Sr2ZnBiP (001) (P21/m), top layer Sr, then Bi, from the bulk band edges by HSE → ionization energy 2.40 eV
alpha-GeTe (11-20) (R3m), top layer GeTe, then GeTe, from the bulk band edges by r2SCAN+rVV10 → ionization energy 4.59 eV